Computed values

BaSrTi2O6 in I4mm, point defect Vac_{O}⁰ (6-fold site), 40-atom cell, μ_i = μ_i(pure element) by optB88-vdW (remark: doubtful: it includes the strain energy of another functional's geometry) → formation energy 5.61 eV
InAlO3 in R3m, point defect Vac_{In}⁰, 35-atom cell, μ_i = μ_i(pure element) by PBE+D3(BJ) (remark: doubtful: it includes the strain energy of another functional's geometry) → formation energy 8.07 eV
Mg3Zn2O5 in R-3m, point defect Vac_{O}⁰ (next to 6 Mg), 40-atom cell, μ_i = μ_i(pure element) by PBEsol → formation energy 6.83 eV
L12 HfRh3, point defect Vac_{Rh}⁰, 32-atom host supercell, Rh-rich regime by TPSS (remark: doubtful: it includes the strain energy of another functional's geometry) → formation energy 3.01 eV
Pd, point defect Vac_{Pd}⁰, 27-atom cell, μ_i = μ_i(pure element) by PBE → formation energy 1.33 eV [expt.: Pd (fcc, Fm-3m): vacancy formation energy 1.85 eV]
molybdenite (MoS2) in P6_3/mmc, point defect Vac_{S}⁰, (0001) biaxial strain ε = +1%, 24-atom cell, Mo-rich limit by PBEsol (remark: doubtful: it includes the strain energy of another functional's geometry) → formation energy 1.73 eV
InGaN2 in P3m1, point defect In_{Ga}⁰, 36-atom cell, μ_i = μ_i(pure element) by PBE (remark: doubtful: it includes the strain energy of another functional's geometry) → formation energy 1.17 eV
Ge3C in P-6m2, point defect Vac_{Ge}⁰ (site 3 of 3), 32-atom host supercell, Ge-rich regime by r²SCAN → formation energy 0.32 eV